First-principles data

| Compound | Space group | System | Theory | Result |
|---|---|---|---|---|
| Al3 As1 P1 Sb1 | Cm | under an applied pressure of 0.5 GPa | DFT (PBEsol) | lowest optical phonon at the zone centre (negative if imaginary) 71.90 cm⁻¹; mean lattice thermal conductivity at 300 K 27.80 W/(m K); mean lattice thermal conductivity at 300 K with a single isotope of each element 28.17 W/(m K) |
| Al1 Co2 Mn1 | Fm-3m | -1.2% biaxial strain parallel to (111) | CHGNet 0.3.0 (machine-learned potential) | lowest optical phonon at the zone centre (negative if imaginary) 161.6 cm⁻¹ |